Sc2InIO8 [Cmmm] by DFT (r2SCAN) → I 5p PDOS per atom integrated over occupied states 1.4, occupied I 5p band centre relative to the VBM -6.56 eV, O 2p PDOS per atom integrated over occupied states 5.0, occupied O 2p band centre relative to the VBM -2.38 eV
MnGaIO₆ [P3̄1c] by DFT (r2SCAN) → me* (∥ ab) 0.42 m_e, effective mass of electrons along the crystallographic c axis 0.51 m_e
TlAc₂CoO₆ (thallium actinium cobalt oxide) [P4mm] by r²SCAN+U → Bader partial charge averaged over Tl sites 1.51 e, Bader partial charge averaged over Co sites 1.65 e, Bader partial charge averaged over Ac sites 2.28 e, Bader partial charge averaged over O sites -1.29 e
Sc₆CO₂N₂ [C2/m] by DFT (r2SCAN) → C44 107 GPa, C55 107 GPa, C66 126 GPa, C15 13.2 GPa, C25 -9.8 GPa, C35 0.4 GPa
Y₄AuGa₁₂ intermetallic [Im3̄m] by DFT (r2SCAN) → computed band gap including spin-orbit coupling 0.00 eV
Ca2NiPt4Ga3 [P-4m2] by DFT (r2SCAN) → nickel site moment 0.18 Bohr magnetons
YBO2Se [Cmc21] by DFT (r2SCAN) → splitting of the top two valence bands 0.32 eV
BiCoSe (bismuth cobalt selenide) [Pmn2₁] by DFT (r2SCAN) → plasma frequency 1.09 eV, root-mean-square Fermi velocity 2.30 ×10⁵ m/s, ρλ 101 ×10⁻¹⁶ Ω m², lowest free-carrier plasma energy 0.82 eV, maximum plasma energy ħω_p 1.32 eV, figure of merit ρλ along the optimal transport axis 74.1 ×10⁻¹⁶ Ω m²
Na₂PaTiS₄ (sodium protactinium titanium sulfide) [P2/m] by DFT (r2SCAN) → Bader partial charge averaged over Na sites 0.86 e, Bader partial charge averaged over Pa sites 2.12 e, Bader partial charge averaged over Ti sites 1.54 e, Bader partial charge averaged over S sites -1.34 e
EuHfRh₂ intermetallic [P4/mmm] by DFT (r2SCAN) → C_abs/V of a small sphere in water (400–700 nm) 20 μm²/μm³, C_abs/V of a small sphere in water (700–1350 nm) 5.8 μm²/μm³
SrRh4Bi12 [Im-3] by r²SCAN+rVV10 → ε2 at 3 eV excluding the intraband (Drude) term 15, ε2 at 5 eV excluding the intraband (Drude) term 6.1
NiRhZn [P-3m1] by DFT (r2SCAN) → ε2 at 3 eV excluding the intraband (Drude) term 13, ε2 at 5 eV excluding the intraband (Drude) term 6.3
SrZn₂Bi₂ intermetallic [Fmmm] by r²SCAN+rVV10 → shortest Zn–Zn bond length 2.37 Å, minimum Zn–Bi interatomic distance 2.91 Å, minimum Sr–Bi interatomic distance 3.67 Å
C₉H₁₄F₅PSe [P1̄] by r²SCAN+rVV10 → electron effective mass m* 9.40 m_e
FeCo₂RhN (iron cobalt rhodium nitride) [P4/mmm] by DFT (r2SCAN) → ε2 at 0.5 eV excluding the intraband (Drude) term 47, ε2 at 0.75 eV excluding the intraband (Drude) term 37, ε2 at 1 eV excluding the intraband (Drude) term 31, ε2 at 1.25 eV excluding the intraband (Drude) term 30, ε2 at 1.5 eV excluding the intraband (Drude) term 27, ε2 at 2 eV excluding the intraband (Drude) term 21
BaRhPd₂Ga₄ intermetallic [R3̄m] by DFT (r2SCAN) → 450 nm reflectance 32 %, 550 nm reflectance 51 %, 633 nm reflectance 59 %, 650 nm reflectance 59 %